Calculated properties

At the r2SCAN+rVV10 level, the band of the rock of CH3 bonded to C (mixed with the rock of CH3 bonded to N; C-C stretch of CH3 bonded to C; the highest in wavenumber of 3 such; 3 modes per cell) at the reacting site before the step O-H* + O-Hf(NEtMe)3* → (O)2Hf(NEtMe)2* + HNEtMe (earlier: Hf(NEtMe)4 binds at O-H and loses NEtMe as HNEtMe) on a-SiO$_2$ terminated by OH at an areal density of 4.1 nm⁻² (A$_{cell}$ = 1.5 nm²) (remark: such values missed their lab check in r2SCAN+rVV10; one small patch, and a learned potential made the glass) shows a harmonic wavenumber (intensity-weighted mean) of 1078 cm-1. At the rev-vdW-DF2 level, the band of the Hf-O stretch of OH bonded to Hf (one mode per cell) at the reacting site before the step O-H* + TiCl4 → O-TiCl3* + HCl on HfO$_2$($\bar{1}$11) (monoclinic, hydroxylated, terminal OH 2.3/nm², bridging OH 2.3/nm²) (A$_{cell}$ = 1.3 nm²) (remark: such values missed their lab check in r2SCAN+rVV10; less sure, as it couples to atoms that were held) shows a harmonic wavenumber of 517 cm-1.